{"formula": "Cu2GaInTe4", "sg": "I-4, no. 82", "xc": "r2SCAN+rVV10", "VB1–VB2 splitting [eV]": 0.00}
{"formula": "B2O4Sr", "sg": "Pbcn, no. 60", "xc": "r2SCAN meta-GGA", "VB1–VB2 splitting [eV]": 0.00}
{"formula": "CaGa2As2O7", "sg": "R32", "xc": "r2SCAN meta-GGA", "VB1–VB2 splitting [eV]": 0.11}
{"formula": "F8RbTc", "sg": "P4/nmm, no. 129", "xc": "r2SCAN meta-GGA", "VB1–VB2 splitting [eV]": 0.00}
{"formula": "MgMoO4", "sg": "Cmcm, no. 63", "xc": "r2SCAN meta-GGA", "VB1–VB2 splitting [eV]": 0.32}
{"formula": "Ca2GaO6V", "sg": "P2_1/c, no. 14", "xc": "r2SCAN meta-GGA", "VB1–VB2 splitting [eV]": 0.00}
{"formula": "As2SSe2", "sg": "R3m, no. 160", "xc": "r2SCAN+rVV10", "VB1–VB2 splitting [eV]": 0.32}
{"formula": "SrPbF4", "sg": "P4/mmm", "xc": "r2SCAN meta-GGA", "VB1–VB2 splitting [eV]": 1.58}
{"formula": "Li4Er3TmS8", "sg": "R-3m", "xc": "r2SCAN meta-GGA", "VB1–VB2 splitting [eV]": 0.03}
{"formula": "O3Rb2Te", "sg": "P-3, no. 147", "xc": "r2SCAN meta-GGA", "VB1–VB2 splitting [eV]": 0.09}
{"formula": "Cl2GeI2Rb2", "sg": "I4/mmm, no. 139", "xc": "r2SCAN+rVV10", "VB1–VB2 splitting [eV]": 1.27}
{"formula": "LiPtIO6", "sg": "P-31c", "xc": "r2SCAN meta-GGA", "VB1–VB2 splitting [eV]": 0.00}
{"formula": "LaO4V", "sg": "I4_1/a, no. 88", "xc": "r2SCAN meta-GGA", "VB1–VB2 splitting [eV]": 0.00}
{"formula": "Ba2CdP2", "sg": "Cmc2_1, no. 36", "xc": "r2SCAN+rVV10", "VB1–VB2 splitting [eV]": 0.14}
{"formula": "C10H16N6S", "sg": "P-1, no. 2", "xc": "r2SCAN+rVV10", "VB1–VB2 splitting [eV]": 0.06}
{"formula": "Br4Cl3Cs3Pb2", "sg": "Imm2, no. 44", "xc": "r2SCAN+rVV10", "VB1–VB2 splitting [eV]": 0.31}
{"formula": "Ac2S6Tl3Y", "sg": "C2/m, no. 12", "xc": "r2SCAN+rVV10", "VB1–VB2 splitting [eV]": 0.98}
{"formula": "AsCa3Sb", "sg": "Pmmn, no. 59", "xc": "r2SCAN+rVV10", "VB1–VB2 splitting [eV]": 0.25}
{"formula": "O6ScUY", "sg": "P-31c, no. 163", "xc": "r2SCAN meta-GGA", "VB1–VB2 splitting [eV]": 0.21}
{"formula": "S3SeW2", "sg": "P-6m2, no. 187", "xc": "r2SCAN+rVV10", "VB1–VB2 splitting [eV]": 0.02}
{"formula": "Bi2S3", "sg": "C2/m, no. 12", "xc": "r2SCAN+rVV10", "VB1–VB2 splitting [eV]": 0.29}
{"formula": "MoN4Rb2Ti", "sg": "I-4, no. 82", "xc": "r2SCAN meta-GGA", "VB1–VB2 splitting [eV]": 0.00}
{"formula": "C5HN7", "sg": "P21/c", "xc": "r2SCAN+rVV10", "VB1–VB2 splitting [eV]": 0.00}
{"formula": "Cl6Ra2Sr", "sg": "Immm, no. 71", "xc": "r2SCAN+rVV10", "VB1–VB2 splitting [eV]": 0.00}